Crystal & Space group & Case & Functional & Remark & Calculated band gap [eV] & measured \\
\hline
Fe7Ga5Al19 & R-3 & - & r2SCAN & - & 0.28 & - \\
Sr$_{3}$Mg$_{6}$Sn$_{2}$Si$_{3}$ & No. 176 & - & HSE06 & - & 0.50 & - \\
Ba3GaN3 & P21/c & - & HSEsol & - & 2.34 & - \\
Rb$_{2}$KCd$_{7}$TlIn$_{3}$Sb$_{13}$ & No. 8 & - & HSE06 & - & 0.86 & - \\
Ga$_{3}$Mo$_{4}$Se$_{11}$ & No. 150 & - & HSEsol & - & 1.80 & - \\
Dy6SbO12 & R-3 & - & HSE06 & 4f levels left out & 1.59 & - \\
ordered Mg$_{0.5}$Zn$_{0.5}$O & No. 141 & start: r²SCAN & GW (G₀W₀@r²SCAN) & - & 4.46 & Mg0.5Zn0.5O (alloy): band gap 4.5 eV (film) \\
Li$_{4}$MgTe$_{3}$ & No. 166 & - & G0W0 with spin-orbit coupling & - & 3.46 & - \\